Computed values

Q: What does PET-OMAD-S (machine-learned potential) give for ordered CdBeS0.5Se1.5 (P3m1, trigonal)?
A: The E_f is -0.63 eV atom⁻¹.

Q: What does HSE06 hybrid DFT give for NaRhSe2 (P-3m1, trigonal) (remark: doubtful: it includes the strain energy of another functional's geometry)?
A: The E_f is -0.92 eV atom⁻¹.

Task: estimate the DFT (PBEsol) result for CsPbSe3 (P-1, triclinic).
Answer: E_f -0.52 eV atom⁻¹

Task: estimate the MACE-MPA-0 (machine-learned potential) result for Sn3PbS2Se2 (C2/m, monoclinic).
Answer: E_f -0.45 eV atom⁻¹

Q: What does DFT (PBEsol) give for ZrGeC2 (P3m1, trigonal)?
A: The E_f is 0.25 eV atom⁻¹.

Q: What does PBEsol+D3(BJ) give for Rb2AsPSe6 (Imm2) (remark: doubtful: it relaxed to a cell whose proportions differ from the given one's by over 8%)?
A: The E_f is -0.42 eV atom⁻¹.

Q: What does r2SCAN meta-GGA give for Ba2Cu2HfS5 (C2/m, monoclinic)?
A: The E_f is -1.68 eV atom⁻¹.

Q: What does r2SCAN+D3(BJ) give for TiZr2S3Se3 (P3m1)?
A: The E_f is -1.61 eV atom⁻¹.

Task: estimate the HSE06 hybrid DFT result for Hf4ZnGaN2 (P-6m2, hexagonal).
Answer: E_f -1.08 eV atom⁻¹

Q: What does r2SCAN+rVV10 give for ordered Tl2S0.5Se0.5 (C2/m, monoclinic)?
A: The E_f is -0.42 eV atom⁻¹.

Task: estimate the DFT (PBEsol) result for Hf2PdAg (P4/mmm, tetragonal).
Answer: E_f -0.28 eV atom⁻¹

Task: estimate the WC result for MgCd2Sn (P4/mmm, tetragonal).
Answer: E_f -0.08 eV atom⁻¹

Task: estimate the r2SCAN meta-GGA result for TaNbInC (P-6m2).
Answer: E_f -0.52 eV atom⁻¹

Q: What does HSE06 hybrid DFT give for RaAl2H6 (R3m, rhombohedral) (remark: doubtful: it includes the strain energy of another functional's geometry)?
A: The E_f is -0.06 eV atom⁻¹.

Task: estimate the optB88-vdW result for CaNiIn2 (Cmcm, orthorhombic) (remark: doubtful: it includes the strain energy of another functional's geometry).
Answer: E_f -0.41 eV atom⁻¹

Q: What does PET-OMat-S (machine-learned potential) give for MgZn2S2Se (Imm2, orthorhombic)?
A: The E_f is -0.95 eV atom⁻¹.

Task: estimate the DFT (PBEsol) result for kesterite copper cadmium germanium selenide (I-4, tetragonal).
Answer: E_f -0.30 eV atom⁻¹

Task: estimate the r2SCAN meta-GGA result for InGa5Sb6 (P3m1, trigonal).
Answer: E_f -0.21 eV atom⁻¹

Q: What does DFT (PBEsol) give for BaSr2HfSn2O9 (P3m1, trigonal)?
A: The E_f is -2.67 eV atom⁻¹.

Q: What does PBEsol+D3(BJ) give for Ag3C3N3TeS2 (Cm) (remark: doubtful: it includes the strain energy of another functional's geometry)?
A: The E_f is 0.44 eV atom⁻¹.

Task: estimate the MACE-MPA-0 (machine-learned potential) result for ZrTaNb2N4 (Pmm2, orthorhombic).
Answer: E_f -1.25 eV atom⁻¹

Q: What does HSE06 hybrid DFT give for CsNaCdO2 (C2/m, monoclinic)?
A: The E_f is -1.11 eV atom⁻¹.

Q: What does MACE-MPA-0 (machine-learned potential) give for Ca6HfSe8 (Fm-3m, cubic)?
A: The E_f is -1.90 eV atom⁻¹.

Task: estimate the DFT-LDA result for PdAuZn (I4mm, tetragonal).
Answer: E_f -0.35 eV atom⁻¹